DFT results

At the SG4 level, the As<sub>Te</sub> defect in Hg<sub>3</sub>Se<sub>2</sub>Te [Cc] (1 in 6) (remark: doubtful: it includes the strain energy of another functional's geometry) shows a substitution energy of 0.95 eV.

According to PBEsol, the Mo<sub>Ta</sub> defect in TiTaCo<sub>2</sub>Al<sub>4</sub> [Pmm2] (1 in 4) has a substitution energy of -0.19 eV.

At the TPSS level, the As<sub>Te</sub> defect (site 5 of 5) in ordered GeSb<sub>2</sub>Se<sub>1.5</sub>Te<sub>2.5</sub> [Cm] (1 in 15) (remark: doubtful: it includes the strain energy of another functional's geometry) shows a substitution energy of 0.29 eV.

At the HSE06 level, the Au<sub>Ta</sub> defect in hexagonal TaB<sub>2</sub> (1 in 24) shows a substitution energy of 5.44 eV.